{"formula": "Σ33 (441)[1-10] symmetric tilt grain boundary in fcc Ag", "xc": "r2SCAN", "remark": "a lower structure may exist; may depend on the cell's size", "minimum Ag–Ag separation [Å]": 2.73}